Calculated properties

Compound, Symmetry, Case, Method, Computed smallest direct gap [eV]
La₂LuO₆Y, Pm, "(100)-plane biaxial strain: +1.6%, cell clamped out of plane", DFT-PBE, 4.074
AgScSe₂, I4₁/amd, "ε = +2% along [110], all other strain components zero", RPBE, 1.089